| Crystal | Symmetry | Functional | Result |
|---|---|---|---|
| orthorhombic MoGaAl4 | No. 36 | r²SCAN | mean Bader charge (Mo) -1.46 e; mean Bader charge (Ga) -0.81 e; mean Bader charge (Al) 0.57 e |
| hexagonal LaMn2Ir3 | No. 191 | r²SCAN | mean Bader charge (La) 1.62 e; mean Bader charge (Mn) 0.70 e; mean Bader charge (Ir) -1.00 e |
| orthorhombic CrCoIr2 | No. 25 | r²SCAN | mean Bader charge (Cr) 0.99 e; mean Bader charge (Co) 0.39 e; mean Bader charge (Ir) -0.69 e |
| K4AgPu3S8 | C2/m | r2SCAN+rVV10 | mean Bader charge (K) 0.80 e; mean Bader charge (Ag) 0.50 e; mean Bader charge (Pu) 1.93 e; mean Bader charge (S) -1.19 e |
| Ni3Rh3Ir2 | C2/m | r²SCAN | mean Bader charge (Ni) 0.23 e; mean Bader charge (Rh) -0.06 e; mean Bader charge (Ir) -0.25 e |
| orthorhombic Ca6Ag5Bi | No. 71 | r²SCAN | mean Bader charge (Ca) 1.35 e; mean Bader charge (Ag) -1.28 e; mean Bader charge (Bi) -1.69 e |
| CaAcAgTe3 | P21/m | r2SCAN+rVV10 | mean Bader charge (Ag) 0.04 e; mean Bader charge (Ca) 1.47 e; mean Bader charge (Ac) 1.91 e; mean Bader charge (Te) -1.14 e |
| monoclinic Y4Ga5Ge2 | No. 10 | r²SCAN | mean Bader charge (Y) 1.60 e; mean Bader charge (Ga) -0.81 e; mean Bader charge (Ge) -1.18 e |
| orthorhombic Pb3IrO7 | No. 63 | r²SCAN | mean Bader charge (Pb) 1.81 e; mean Bader charge (Ir) 1.98 e; mean Bader charge (O) -1.06 e |
| tetragonal MoCoZn | No. 107 | r²SCAN | mean Bader charge (Mo) 0.33 e; mean Bader charge (Co) -0.26 e; mean Bader charge (Zn) -0.08 e |
| PdAg5Zn6 | Immm | r²SCAN | mean Bader charge (Pd) -0.62 e; mean Bader charge (Ag) -0.28 e; mean Bader charge (Zn) 0.34 e |
| Mg2CoSn2 | C2/c | r²SCAN | mean Bader charge (Mg) 1.50 e; mean Bader charge (Co) -1.04 e; mean Bader charge (Sn) -0.98 e |
| orthorhombic CoIn2Sn | No. 63 | r²SCAN | mean Bader charge (Co) -0.45 e; mean Bader charge (In) 0.15 e; mean Bader charge (Sn) 0.16 e |
| C16H16N2O3S | P-1 | r2SCAN+rVV10 | mean Bader charge (C) 0.27 e; mean Bader charge (H) 0.12 e; mean Bader charge (O) -1.18 e; mean Bader charge (N) -1.32 e; mean Bader charge (S) -0.02 e |
| monoclinic RbAcHgSe3 | No. 11 | r2SCAN+rVV10 | mean Bader charge (Rb) 0.81 e; mean Bader charge (Hg) 0.35 e; mean Bader charge (Ac) 2.00 e; mean Bader charge (Se) -1.05 e |
| monoclinic K2VI4Br2 | No. 12 | r2SCAN+U+rVV10 | mean Bader charge (K) 0.86 e; mean Bader charge (V) 1.59 e; mean Bader charge (I) -0.56 e; mean Bader charge (Br) -0.53 e |
| CaPdSi3 | I4mm | r²SCAN | mean Bader charge (Ca) 1.41 e; mean Bader charge (Pd) -1.26 e; mean Bader charge (Si) -0.05 e |
| rhombohedral La2Cu15Al2 | No. 166 | r²SCAN | mean Bader charge (La) 1.48 e; mean Bader charge (Cu) -0.32 e; mean Bader charge (Al) 0.96 e |
| MgZr2Ni2 | P4/mbm | r²SCAN | mean Bader charge (Mg) 1.42 e; mean Bader charge (Zr) 1.23 e; mean Bader charge (Ni) -1.94 e |
| cubic HfMn4Sn | No. 216 | r²SCAN | mean Bader charge (Hf) 1.29 e; mean Bader charge (Mn) -0.21 e; mean Bader charge (Sn) -0.45 e |
| orthorhombic Ag2AlF5 | No. 63 | r²SCAN | mean Bader charge (Ag) 0.78 e; mean Bader charge (Al) 2.64 e; mean Bader charge (F) -0.84 e |
| tetragonal BaPt2S3 | No. 92 | r²SCAN | mean Bader charge (Ba) 1.51 e; mean Bader charge (Pt) 0.16 e; mean Bader charge (S) -0.61 e |
| monoclinic VFe4Ir | No. 12 | r²SCAN | mean Bader charge (V) 0.89 e; mean Bader charge (Fe) 0.06 e; mean Bader charge (Ir) -1.15 e |
| tetragonal ScPd5P | No. 123 | r²SCAN | mean Bader charge (Sc) 1.68 e; mean Bader charge (Pd) -0.34 e; mean Bader charge (P) 0.01 e |
| WTeCl9 | P-1 | r2SCAN+U+rVV10 | mean Bader charge (W) 2.36 e; mean Bader charge (Te) 1.88 e; mean Bader charge (Cl) -0.47 e |
| monoclinic Fe2V2O7 | No. 12 | r2SCAN+U | mean Bader charge (Fe) 1.57 e; mean Bader charge (V) 2.32 e; mean Bader charge (O) -1.11 e |
| monoclinic Y3Rh7Si4 | No. 12 | r²SCAN | mean Bader charge (Y) 1.75 e; mean Bader charge (Rh) -0.94 e; mean Bader charge (Si) 0.32 e |
| In5BrCl4 | I4/m | r2SCAN+rVV10 | mean Bader charge (In) 0.76 e; mean Bader charge (Br) -0.71 e; mean Bader charge (Cl) -0.77 e |
| hexagonal Nb4InB2As | No. 187 | r²SCAN | mean Bader charge (Nb) 1.23 e; mean Bader charge (In) -0.54 e; mean Bader charge (B) -1.64 e; mean Bader charge (As) -1.10 e |
| tetragonal Ra2AmS6 | No. 137 | r2SCAN+rVV10 | mean Bader charge (Ra) 1.54 e; mean Bader charge (Am) 1.80 e; mean Bader charge (S) -0.81 e |
| monoclinic AgZn4Al | No. 15 | r²SCAN | mean Bader charge (Ag) -0.71 e; mean Bader charge (Zn) -0.07 e; mean Bader charge (Al) 0.98 e |
| CsNaMnS3 | Cmcm | r2SCAN+rVV10 | mean Bader charge (Cs) 0.80 e; mean Bader charge (Na) 0.85 e; mean Bader charge (Mn) 1.30 e; mean Bader charge (S) -0.98 e |